DFT results

Q: What does LDA (VWN) give for a freestanding sheet of Ge2 Sn1 Te3 in P3m1, #156 (1 layer)?
A: The theoretical energy band gap is 0.00 eV.

Task: estimate the DFT (r2SCAN) result for Ca1 Mg1 Y1 Zn1(110) surface in F-43m, #216 (5.2 Å film).
Answer: WF 3.18 eV

Task: estimate the DFT (PBEsol) result for Ag3 La5(110) surface in P4/mmm, #123 (5.3 Å film).
Answer: DOS near EF (about ±0.2 eV) 1.359 states/eV per atom

Task: estimate the DFT (r2SCAN) result for a freestanding sheet of Cu1 F3.
Answer: electron affinity (EA) 8.41 eV

Q: What does DFT (PBEsol) give for the (100) surface of La2Rh2Bi in P4/mbm (7.7 Å film)?
A: The average nearest-neighbor distance is 2.657 angstrom, the vertical distance between the film's topmost and bottommost nuclei is 6.353 angstrom and the closest atom–atom distance is 2.593 angstrom.

Task: estimate the PET-OMAD-S (machine-learned potential) result for Se_P (5-fold site) in Ca2 Ni4 P3 Zn1 in C222, #21 (1 in 9).
Answer: substitution energy 0.14 eV

Q: What does DFT (LDA) give for Al1 As2 In4 Sb3(100) surface in Imm2, #44 (6.6 Å film) (remark: doubtful: the gap is so narrow that the bands may be crossed or inverted)?
A: The theoretical minimum vertical band gap is 0.539 eV.

Task: estimate the r²SCAN+D3(BJ) result for Al4 As1 In1 P2 Sb2 in Imm2, #44.
Answer: mh* (harmonic average over directions) 0.317 mₑ

Q: What does TPSS give for Sn_Al (site 2 of 3) in Ag1 Al8 Y2 in Cmmm, #65 (1 in 24)?
A: The DOS near EF (about ±0.4 eV) is 0.386 states/eV per atom.

Task: estimate the HSEsol+SOC result for Ir2Pt in I4/mmm.
Answer: theoretical energy band gap 0.00 eV

Q: What does HISS give for Au1 Cu1 Rh2 Sc4 in R-3m, #166?
A: The DOS near EF (about ±0.4 eV) is 0.421 states/eV per atom.

Q: What does PET-OMat-S (machine-learned potential) give for Al2 Ga4 P1 Sb5 in R3, #146?
A: The elastic constant C44 is 25.15 GPa, the ω_max(Γ) of the simulation cell is 322.4 1/cm, the Hill-averaged Poisson ratio is 0.244, the Vickers hardness (empirical model) is 4.454 GPa, the isotropic aggregate VP is 4.291 km/s and the transverse elastic wave velocity in the polycrystal is 2.497 km/s.

Task: estimate the r²SCAN+D3(BJ) result for Hf_Ta (3-fold site) in Ba5 O15 Ta4 in P-3m1, #164 (1 in 4).
Answer: substitution energy 1.72 eV

Task: estimate the hybrid DFT (HSE06) result for As2 Co1 Rh1 S2 in P2_1, #4.
Answer: volume per atom 15.1 Å3/atom

Q: What does PET-OMat-S (machine-learned potential) give for Cu3 V1 Zr2 in R-3m, #166?
A: The volume per atom is 15.6 Å3/atom.

Task: estimate the rMS-RPBEl result for Pd_In⁰ (site 2 of 2) in In3 Mg12 Pd1 in P4/mmm, #123 (32-atom cell).
Answer: DOS near EF (about ±0.4 eV) 0.404 states/eV per atom